Calculated properties

Task: estimate the hybrid DFT (HSE06) result for C_O in monoclinic zirconium oxide [P21/c] (charge +3, spin 1/2, on the O site with 3 Zr at a mean 2.09 Å, about C1 symmetry, nucleus: O with 4 Zr at 2.14 to 2.32 Å, 2.56 Å from the atom with the most spin).
Answer: principal ¹⁷O hyperfine value (smallest in size) -8.05 MHz, principal ¹⁷O hyperfine value (middle in size) -8.24 MHz, principal ¹⁷O hyperfine value (largest in size) -16.8 MHz and core-polarization part of the isotropic ¹⁷O hyperfine coupling 1.79 MHz

Q: What does LAK on r2SCAN geometries give for an O atom (of a hydroxyl; neighbours Ga at 1.97 Å (which has 4 O), In at 2.24 Å (5 O), Zn at 2.31 Å (5 O); H at 0.966 Å; 0.97 Å from the defect) at interstitial H (charge +1; as a hydroxyl; nearest metals Ga at 2.4 Å, In at 2.6 Å, Zn at 2.8 Å, Ga at 3.2 Å and Zn at 3.3 Å) in low-density a-InGaZnO4 (ρ = 4.75 g/cm³) (remark: such values missed their lab check; a learned potential made the glass)?
A: The quadrupole coupling C_Q of ¹⁷O is -7.49 MHz and the field-gradient asymmetry η is 0.55.

Q: What does rev-vdW-DF2 give for CH3N(CH3)CHCHN(CH3)CH3* dissociation to CH3N(CH3)CHCN(CH3)CH3* + H* at the (0001) surface of cobalt?
A: The C-H distance in the transition state (breaking bond) is 1.60 Å, the magnitude of the transition state's imaginary frequency (rigid slab) is 881 cm-1, the net Bader charge on the adsorbate in the transition state is -0.46 e and the zero-point correction to the forward barrier is -0.14 eV.

Task: estimate the rev-vdW-DF2 result for a subsurface F interstitial in NiSi(111) (Ni/Si termination) (axes b < a < c, 1.3 F atoms/nm², most stable site up to 2.15 Å deep) (remark: this method missed its lab check on pure metals; a host atom moved far off its site; metastable, as a structure with a displaced host atom lies lower).
Answer: absorption energy (F taken from gaseous HF minus ½ H2, negative if exothermic) 1.85 eV and energy relative to F on the surface 3.66 eV